DFT results

At the r²SCAN level, CaHgI₃ (space group R3c, No. 161) shows a formation enthalpy of -1.2 eV atom⁻¹.
At the r²SCAN level, V$_2$Ti$_3$N$_5$ (space group Immm) shows a formation enthalpy of -1.7 eV atom⁻¹.
According to PET-OMAD-S (machine-learned potential), PbSiGe$_2$ (space group P-4m2) has a formation enthalpy of 0.2 eV atom⁻¹.
According to GGA-PBEsol, Cd$_2$SrPSb (space group P3m1) has a formation enthalpy of -0.5 eV atom⁻¹.
At the rVV10 level, ordered FeTe$_{0.5}$Se$_{0.5}$ (space group P4mm) (remark: not the ground state) shows a formation enthalpy of 0.0 eV atom⁻¹.
According to GGA-PBE, ordered Cd$_{0.25}$Zn$_{0.75}$S (space group R3m) has a formation enthalpy of -0.7 eV atom⁻¹.
According to GGA-PBEsol, SnZnO$_3$ (space group R32) has a formation enthalpy of -1.6 eV atom⁻¹.
According to PET-MAD-S 1.6 (machine-learned potential), SnGeSi4 (space group C222) has a formation enthalpy of 0.1 eV atom⁻¹.
At the r²SCAN level, V$_2$SnPtSe$_8$ (space group P3m1) (remark: doubtful: it includes the strain energy of another functional's geometry) shows a formation enthalpy of -0.6 eV atom⁻¹.
According to PBE+D3(BJ), TiCl$_4$ (space group C2/c) has a formation enthalpy of -1.7 eV atom⁻¹.
According to LDA, Pt$_2$FeMn (space group Pmmm) (remark: doubtful: it includes the strain energy of another functional's geometry) has a formation enthalpy of -0.2 eV atom⁻¹.
At the PET-OMAD-S (machine-learned potential) level, Pb$_2$Cs$_2$Cl$_3$Br$_3$ (space group P4mm) shows a formation enthalpy of -1.5 eV atom⁻¹.
At the PET-OMat-S (machine-learned potential) level, SbAlNP (space group P3m1) shows a formation enthalpy of 0.0 eV atom⁻¹.
According to SCAN, TaSi$_4$C$_5$ (space group P3m1) (remark: doubtful: it includes the strain energy of another functional's geometry) has a formation enthalpy of -0.2 eV atom⁻¹.
When MgO2 (Pa-3) is measured, the formation enthalpy is -2.152 eV/atom (298 K). At the MACE-MPA-0 (machine-learned potential) level, cubic MgO$_2$ shows a formation enthalpy of -1.8 eV atom⁻¹.
At the PET-OMat-S (machine-learned potential) level, Al$_2$PdLi (space group Fm-3m) shows a formation enthalpy of -0.6 eV atom⁻¹.
According to PET-MAD-S 1.6+D3(BJ) (machine-learned potential), Al$_2$KRbF$_8$ (space group Cmmm) has a formation enthalpy of -3.7 eV atom⁻¹.
At the GGA-PBE level, ZnCa$_2$F$_6$ (space group Immm) (remark: doubtful: it includes the strain energy of another functional's geometry) shows a formation enthalpy of -3.3 eV atom⁻¹.
At the PET-OMAD-S (machine-learned potential) level, Ga$_3$As$_2$Sb (space group Cm) shows a formation enthalpy of -0.2 eV atom⁻¹.
According to GGA-PBE, ordered AlAs$_{0.5}$Sb$_{0.5}$ (space group P-4m2) has a formation enthalpy of -0.3 eV atom⁻¹.
At the GGA-PBEsol level, PtCo$_2$Mn (space group Pmm2) (remark: doubtful: it includes the strain energy of another functional's geometry) shows a formation enthalpy of 0.0 eV atom⁻¹.
At the GGA-PBEsol level, Sc$_5$Al$_2$N$_7$ (space group I-4m2) shows a formation enthalpy of -1.6 eV atom⁻¹.
According to GGA-PBEsol, Al$_3$CoPt$_4$ (space group P3m1) has a formation enthalpy of -0.5 eV atom⁻¹.
At the SevenNet-l3i5 (machine-learned potential) level, Ti4AlN3 (space group P63/mmc) shows a formation enthalpy of -1.5 eV atom⁻¹.
At the MACE-MPA-0 (machine-learned potential) level, WCrSb$_2$ (space group P-3m1) (remark: doubtful: it relaxed to a cell whose proportions differ from the given one's by over 8%) shows a formation enthalpy of 0.4 eV atom⁻¹.
At the rSCAN level, TiNb$_3$Se$_8$ (space group C2/m) (remark: doubtful: it includes the strain energy of another functional's geometry) shows a formation enthalpy of -0.9 eV atom⁻¹.
According to PET-OMat-S (machine-learned potential), Ni$_2$Pt$_2$Fe$_3$Mn (space group Pmmm) has a formation enthalpy of -0.1 eV atom⁻¹.
At the LAK level, Pt$_6$FeMn (space group P4/mmm) (remark: doubtful: it includes the strain energy of another functional's geometry) shows a formation enthalpy of -0.4 eV atom⁻¹.
At the rSCAN level, GeZrO$_4$ (space group R-3m) shows a formation enthalpy of -2.4 eV atom⁻¹.
At the optB88-vdW level, ordered Ta$_{0.5}$Nb$_{0.5}$Si$_2$ (space group P2) (remark: doubtful: it includes the strain energy of another functional's geometry) shows a formation enthalpy of -0.3 eV atom⁻¹.
At the SevenNet-0 (machine-learned potential) level, NiAgRu2 (space group P4mm) shows a formation enthalpy of 0.2 eV atom⁻¹.
According to GGA-PBEsol, NiCo$_3$Fe (space group R3m) has a formation enthalpy of 0.0 eV atom⁻¹.